Simulation summary

1. an N dangling bond (backed by two Al and one Ga) with S in place of the N near the interface of SiO2 on the polar faces of Al0.25Ga0.75N, 1.0 Å into the Al0.25Ga0.75N from interface 2, the N face, (000-1), of Al0.25Ga0.75N against SiO2: TASK (remark: one site in one model; shallow levels aren't counted) stable charge state across the Al0.25Ga0.75N band gap 0.00 e
2. monoclinic zirconium oxide in P21/c, monoclinic, interstitial H atom complexed with Sc on the Zr site, charge +1, spin 1/2, about C1 symmetry, nucleus: Sc with 7 O at 2.11 to 2.27 Å and 1 H at 2.28 Å, part of the defect, 2.27 Å from the atom with the most spin: DD-PBE0 on HSE06 geometries (remark: a lower, rearranged state exists) atomic spin population (Voronoi partitioning) -0.010 electrons
3. inward diffusion of Si at the Al-terminated θ-CuAl2(001) surface, 1.4 Si atoms/nm², from its most stable site on the surface to that 2.15 to 5 Å deep: rev-vdW-DF2 (remark: not checked against measurements; rough, as the saddle is mainly a motion of other atoms; the saddle leads to a state with a displaced host atom) barrier zero-point correction ΔZPE -0.01 eV, pre-exp. factor (300 °C) 3.5e+12 s⁻¹
4. H2F3⁻ attack on a Si(OSiH3)(OH)F-OSiH3 cluster representing SiO2 with Si–O bond rupture in aqueous medium, 3 further explicit waters, etchant at 1 mol/L, associative path: B3LYP-D4/C-PCM (remark: this method missed its lab check) Gibbs free energy increase at 25 °C between the two points that define the ωB97M-V barrier 51.4 kJ/mol
5. hexagonal MoC (molybdenum monocarbide) in P-6m2, hexagonal, dissolved Bi, rich limits set by the pure elements or spontaneous vacancies, ignoring other compounds: optB86b-vdW on r2SCAN geometries (remark: the same calculation in r2SCAN missed its lab check) equilibrium E_a for C-vacancy-assisted diffusion from the ground-state site, Mo-rich 6.62 eV, equilibrium E_a for C-vacancy-assisted diffusion from the ground-state site, C-rich 7.97 eV
6. wurtzite zinc(II) oxide, Pd on the Zn site, in its lowest form at each charge: hybrid DFT (HSE06) (remark: not checked against measurements) change in charged-state formation energy at E_F = VBM, q = -1, hydrostatic ΔV/V = -1.5% 79 meV, change in charged-state formation energy at E_F = VBM, q = -1, hydrostatic ΔV/V = +1.5% -82 meV, change in defect formation energy at -2% biaxial strain in the (001) plane for charge state -1, with the Fermi level at the VBM 161 meV, change in defect formation energy at +2% biaxial strain in the (001) plane for charge state -1, with the Fermi level at the VBM -192 meV, formation energy at -1% strain under [100] uniaxial stress relative to the unstrained crystal, charge state -1, energetically most favourable orientation, Fermi level at the valence band maximum -6 meV, formation energy at +1% strain under [100] uniaxial stress relative to the unstrained crystal, charge state -1, energetically most favourable orientation, Fermi level at the valence band maximum -66 meV
7. aqueous cleavage of the Si-Si bond of SiH-Si at a corner of a ten-atom cage cut from silicon and capped with H, as on a (111) face (a cluster model of silicon) by acid hydrolysis with H3O⁺, 3 further explicit waters, etchant at 1 mol/L, direct path with no adduct: ωB97M-V/C-PCM//B3LYP-D4 (remark: this method missed its lab check; probably too high, as the hydronium must stay beside the bond) largest free energy barrier at 25 °C measured from the reactants or any preceding minimum 204.3 kJ/mol, common logarithm of the transition-state theory (TST) rate per bond per second in 1 molar etchant at 25 °C -23.0
8. wurtzite gallium(III) nitride, O on the N site complexed with Mn on the Ga site, in its lowest form at each charge: DFT (r2SCAN) (remark: the pair may not be bound; not checked against measurements) minimum principal component of the elastic dipole tensor, charge state +2, Fermi level at the valence band maximum (positive for expansion) -4.5 eV, intermediate principal value of the elastic dipole tensor (positive = expansive) for charge state +2, Fermi level at the VBM 2.8 eV, largest elastic dipole eigenvalue at charge +2, Fermi energy at the valence-band maximum (positive if the lattice expands) 8.6 eV
9. MgO in Fm-3m, B on Mg's site next to F on O's site, charge +1, spin 1/2, about Cs symmetry, nucleus: O with 5 Mg at 1.97 to 2.06 Å, 2.77 Å from the atom with the most spin, mean of 2 alike: DD-PBE0 on HSE06 geometries isotropic hyperfine parameter a for ¹⁷O -41.2 MHz, anisotropic part b of the ¹⁷O hyperfine interaction (A∥ = a_iso + 2b) -5.03 MHz, ¹⁷O NQCC 1.49 MHz, atomic spin population (Voronoi partitioning) 0.043 electrons
10. Mo(C6H6)2 adsorbed on bare Ru(0001), coverage 0.99 per nm², intact: rev-vdW-DF2 (remark: the same calculation in r2SCAN+rVV10 missed its lab check; partly dissociated, with a bond stretched by over 18%; at best metastable, as a reacted form is lower in r2SCAN+rVV10) ΔE_ads (negative means binding) -3.31 eV
11. cubic yttrium(III) oxide in Ia-3, cubic, Zr on the Y site complexed with Al on the Y site, charge -1, on the Y site with 6 O at 2.25 to 2.33 Å, atom: Zr with 6 O at 2.01 to 2.23 Å, part of the defect: DFT (r2SCAN) net Bader charge on Zr in the ground state 2.60 e
12. bare Mo(110), C atom (in CH3; bonded to 3 H, and to 3 Mo of the surface) of reacted ZnMe2 (split into CH3Zn (on Mo) and CH3 (on Mo)), coverage 0.89 per nm²: r2SCAN ΔSCF on r2SCAN+rVV10 geometries (remark: its lab check passed, but had no case like this; other products may be lower) BE(C 1s) relative to the Fermi edge with single-line experimental calibration 284.18 eV
13. cubic zinc(II) selenide, Be on the Zn site, with the pure elements as reservoirs: rev-vdW-DF2 with HSE06 band edges (remark: not checked against measurements) formation energy with the Fermi level at midgap -0.19 eV, most stable charge state with the Fermi level at midgap 0.00 e
14. gaseous ZrCl3(dmae), name: trichloro(2-dimethylaminoethoxo)zirconium: binary-encounter-Bethe (BEB) theory on G0W0 levels//ωB97X-D3(BJ) (remark: not checked against measurements) total electron-impact ionization cross section Q_ion(100 eV) 28.7 Å², total electron-impact ionization cross section Q_ion(200 eV) 22.7 Å², total electron-impact ionization cross section Q_ion(500 eV) 13.3 Å², total electron-impact ionization cross section Q_ion(1000 eV) 8.03 Å²
15. (10-10) surface of AlN with one NH2 group bonded to each outermost aluminum and one hydrogen atom to each outermost nitrogen, band of the rock of NH2 bonded to Al (mixed with the Al-N stretch of NH2 bonded to Al; the lower in wavenumber of 2 such; 2 modes per cell) at the reacting site before the step N-H* + N-Hf(NH2)3* → (N)2Hf(NH2)2* + NH3 (earlier: HfCl4 binds at N-H and loses Cl as HCl, then NH3 replaces the grafted group's Cl with NH2, releasing HCl (three times)), 0.9 nm² cell: DFT (PBEsol) (remark: not checked against measurements; another conformer than in r2SCAN+rVV10; rough, from few k-points) per-cell infrared absorption intensity summed over x and y in the surface plane 540 km/mol
16. Al(CH3)3I(ads) → Al(CH3)2I(ads) + CH3(ads) on η2-phase CuAl(001), Al/Cu-terminated, Miller indices referred to axes b < c < a: r2SCAN+rVV10//rev-vdW-DF2 (remark: this method puts whole depositions too far uphill) reaction energy relative to isolated adsorbed species, without coadsorbate interactions -0.75 eV
17. amorphous oxide of Ga and Zn in the atomic ratio 2:1, H on metal at an O vacancy holding two H (charge 0): HSE06 on r2SCAN geometries (remark: such values missed their lab check, which had only other elements; a learned potential made the glass) mean magnitude of the nuclear quadrupole coupling constant C_Q of ²H over the 7 sites bonded to 1 Ga and 1 Zn 0.074 MHz
18. one Cd atom on free-standing pristine monolayer 1T-SnS2: HSE06+rVV10 on r2SCAN+rVV10 geometries (remark: the same calculation in r2SCAN+rVV10 missed its lab check; may not be converged; a lower state that displaces an atom of the sheet isn't counted) E_b at the lowest-energy site, relative to the free atom (positive = bound) 0.25 eV
19. reaction dmap* → CH3N(CH3)CH2C(CH3)O* + H* on Al/Ni-terminated NiAl(110) precovered with 6.4 O per nm², 0.94 nm² cell, dmap: 1-dimethylamino-2-propoxide: rev-vdW-DF2 (remark: not checked against measurements; the surface itself rearranges; the layer rearranges into a higher form than its reference, and a lower one may exist; the search may have missed a lower arrangement of the layer) reaction energy relative to isolated adsorbed species, without coadsorbate interactions 0.79 eV
20. silicon-I, interstitial F atom complexed with substitutional S, charge 0, spin 1/2, about Cs symmetry, nucleus: F with 1 Si at 1.62 Å, part of the defect, 3.24 Å from the atom with the most spin: r2SCAN on HSE06 geometries (remark: probably depends on the cell's size; sensitive to the k-mesh) atomic spin population (Voronoi partitioning) 0.017 electrons
21. 1L-MoS2, one impact of a neutral 25 eV Ne atom, incident along the normal, on a line that passes 1.44 Å from S at the top and 1.89 Å from S at the top, slab at 0 K, depths below the host's highest atom, negative above it: r2SCAN molecular dynamics (remark: one trajectory, not a mean) r(projectile–nearest atom) at t = 0.8 fs 3.25 angstrom, r(projectile–nearest atom) at t = 5 fs 2.69 angstrom, r(projectile–nearest atom) at t = 9.3 fs 2.17 angstrom, r(projectile–nearest atom) at t = 13.7 fs 1.78 angstrom, r(projectile–nearest atom) at t = 16.6 fs 1.67 angstrom, r(projectile–nearest atom) at t = 18.7 fs 1.68 angstrom
22. one Ar atom on free-standing graphene with a divacancy whose 4 rim atoms each carry one H, at the transition state for passing through: r2SCAN+rVV10 (remark: within the noise) imaginary frequency along the path in the rigid-sheet approximation 77 cm-1
23. hexagonal HfB2 (hafnium diboride) in P6/mmm, hexagonal, interstitial Cl atom, under 1 bar each of HCl and H2, if no compound forms: r2SCAN+rVV10 on rescaled r2SCAN geometries (remark: not checked against measurements) log10 of the chlorine solubility (atoms per host atom) at 100 °C -183.9, log10 of the chlorine solubility (atoms per host atom) at 400 °C -104.4, log10 of the chlorine solubility (atoms per host atom) at 800 °C -67.5
24. a 4-atom Sb cluster on hydroxylated monoclinic HfO2(-111), with 2.3 terminal OH and 2.3 bridging OH per nm², lowest form found, unreacted with the surface: DFT (PBEsol) (remark: the same calculation in r2SCAN+rVV10 missed its lab check) per-atom dissociation energy of the supported cluster into isolated adatoms 1.82 eV, E_detach (one atom to an isolated adatom) 2.82 eV, E_b/n relative to isolated gas-phase atoms (positive = bound) 2.72 eV, energy to split into supported clusters of 2 and 2 atoms 2.24 eV
25. zinc-blende InP in F-43m, Be on In's site next to O on P's site, charge 0, C3v symmetry, local vibrational mode: the 2nd highest of 8, 2-fold degenerate: DFT (r2SCAN) fraction of the mode's kinetic energy localized on the defect's O atom 0.92
26. cyclo[CH2CH2CH2CH2CH2] adsorbed on Mo/Si-terminated tetragonal MoSi2(110): detailed balance with unit sticking on rev-vdW-DF2 (remark: this method missed its lab check on binding energies) log10(k_des/s⁻¹) at 200 °C 9.8, log10(k_des/s⁻¹) at 300 °C 10.8, log10(k_des/s⁻¹) at 400 °C 11.5
27. terbium-doped HfO2 in the polar Pca2_1 phase, Tb on 6.25% of cation sites with compensating V_O on 1.56% of O sites, stress-free, one quasi-random Hf30Tb2O63 cell, uniform polarization reversal with oxygen crossing the cation planes, through Pbcm: DFT (LDA) (remark: the same calculation in r2SCAN+rVV10 missed its lab check; real films switch at far lower fields) E_c,int from the path's maximum slope, forward direction 19.1 MV/cm, theoretical intrinsic coercivity from the steepest slope of the polarization-reversal path, backward 18.7 MV/cm
28. stibnite Sb2S3 in Pnma, Be on Sb's site, on the 4c site with 6 S neighbours at a mean 2.84 Å: r2SCAN+rVV10 Q_Bader(Be), q = +1 1.68 e, Q_Bader(Be), q = -1 1.68 e
29. reaction Ni(CH2CHCH2)(Cp)* → Ni(Cp)* + CH2CHCH2* on Ni-terminated δ-Ni2Si(100) (axes b < a < c) precovered with 1.9 CH2CHCH2 per nm², 1.05 nm² cell: rev-vdW-DF2 (remark: this method missed its lab check on clean surfaces' barriers; the layer rearranges into a higher form than its reference, and a lower one may exist; no saddle was found on the path) barrier along the proposed path, relative to the gas-phase reactant -1.42 eV
30. fluorinated α-Al2O3(0001), with 15.3 bridging F per nm², then modified (O replaced by 2 F: 2.9 per nm²), recoil ejection of AlF from the surface, kick along the outward normal to the group AlF as a whole, which has 5 Al-F bonds to the surface and whose Al lies 1.35 Å below the highest atom, 1.37 nm² cell at 0 K: PBEsol on r2SCAN geometries (remark: not checked against measurements) E_removal (neutral AlF to infinite separation, unrelaxed) 13.13 eV
31. wurtzite-phase Al0.67Sc0.33N(0001) layer between two platinum (111) contacts held at the same potential, 8 cation planes thick, ordered alloy with zigzag chains of the rarer cation, fcc Pt strained to fit the film, abrupt single-domain model, with Hf in place of all the outermost cations at its top interface: r2SCAN+rVV10 (remark: not checked against measurements) up-minus-down polarization difference in n-type SBH, averaged over both electrodes -0.94 eV, energy per unit area for upward polarization relative to downward -0.83 J/m^2, top electrode (TE) bias at which neither polarisation direction is energetically favoured (first-order approximation) 0.42 V
32. a-InGaZnO4 terminated by OH at an areal density of 6.9 nm⁻², gain peak (mostly the O-H stretch of hydrogen-bonded OH bonded to In and Zr) in the infrared difference spectrum (after less before, reacting groups only, field normal to the surface, 20 cm-1 line width) of the step O-ZrCl3* + H2O → O-ZrCl2(OH)* + HCl (earlier: ZrCl4 binds at O-H and loses Cl as HCl), 1.2 nm² cell: r2SCAN+rVV10 (remark: such values missed their lab check in r2SCAN+rVV10; one small patch, and a learned potential made the glass; other bonds also changed, which the equation doesn't show; the product may have lower forms) harm. freq. 3041 cm-1